DFT results

Crystal, Space group, System, Functional, Result
U2SOTe2, P2_1/m, "(2,2) superlattice", SevenNet-l3i5 (machine-learned potential), shear modulus (Hill average) 24.82 GPa; Young's modulus (Hill average) 65.15 GPa; Poisson's ratio (Hill average) 0.313; longitudinal speed of sound in a polycrystal 3.167 km/s; transverse speed of sound in a polycrystal 1.654 km/s; elastic Debye temperature 191.6 K
Pd2AgZn, P4/mmm, -, MACE-MPA-0 (machine-learned potential), shear modulus (Hill average) 43.60 GPa; Young's modulus (Hill average) 116.7 GPa; elastic constant C11 169.7 GPa; elastic constant C12 80.78 GPa; elastic constant C13 109.4 GPa; elastic constant C33 141.2 GPa